DFT results

Task: estimate the r2SCAN+rVV10 result for a-B2O3-La2O3-SiO2 (molar ratio 52.3:34.6:13.1) (remark: a learned potential made the glass).
Answer: density 4.147 g cm⁻³, Young's modulus (Y) 61.8 GPa, average coordination number of the cations 4.83, mean nearest-neighbour bond distance 2.062 Å and energy of formation -3.10 eV/atom

Task: estimate the r2SCAN with HSE06's shift result for a-SiO2-In2O3-ZnO-WO3 (molar ratio 34.3:14.3:28.6:22.9) (remark: a learned potential made the glass).
Answer: calculated Tauc gap 4.06 eV and n(633 nm) 1.859

Q: What does r2SCAN+rVV10 give for a-Se44Te39Ge11Si6 (remark: a learned potential made the glass)?
A: The density is 4.686 g cm⁻³, the Young's modulus (Y) is 15.0 GPa, the average coordination number is 2.38, the mean nearest-neighbour bond distance is 2.507 Å and the energy of formation is -0.0805 eV/atom.

Q: What does DFT-r2SCAN give for amorphous Hf50Ti33W17 oxide (remark: a learned potential made the glass)?
A: The zero-frequency dielectric constant is 19.7.

Q: What does DFT-r2SCAN give for a-Zr50N31Al19 (remark: a learned potential made the glass)?
A: The density is 5.678 g cm⁻³, the average coordination number is 10.1, the mean nearest-neighbour bond distance is 2.817 Å and the energy of formation is -1.07 eV/atom.

Q: What does r2SCAN with HSE06's shift give for a-Se72Ge28 (remark: a learned potential made the glass)?
A: The n(1550 nm) is 2.457.

Task: estimate the r2SCAN with HSE06's shift result for a-Ge43S25Se24Si8 (remark: a learned potential made the glass; this method failed a lab check: Tauc gap, between like materials).
Answer: calculated Tauc gap 0.926 eV

Q: What does r2SCAN with HSE06's shift give for amorphous Ge40Si20Se27Te13 (remark: a learned potential made the glass)?
A: The n(1550 nm) is 3.913.

Task: estimate the DFT-r2SCAN result for a-Ge10S40Se50 (remark: a learned potential made the glass).
Answer: zero-frequency dielectric constant 6.07

Q: What does DFT-r2SCAN give for a-Si0.24C0.23N0.11H0.42 (ρ = 2.406 g/cm³) (remark: a learned potential made the glass)?
A: The zero-frequency dielectric constant is 7.10.

Q: What does r2SCAN+rVV10 give for a-Hf0.56Al0.24Si0.2O0.75N0.75 (remark: a learned potential made the glass)?
A: The density is 7.320 g cm⁻³, the Young's modulus (Y) is 166 GPa, the average coordination number of the cations is 5.14, the mean nearest-neighbour bond distance is 2.014 Å and the energy of formation is -2.44 eV/atom.

Task: estimate the r2SCAN with HSE06's shift result for a-GeO2-HfO2-PbO-SiO2 (molar ratio 44:25:20:11) (remark: a learned potential made the glass).
Answer: calculated Tauc gap 4.61 eV and n(633 nm) 1.887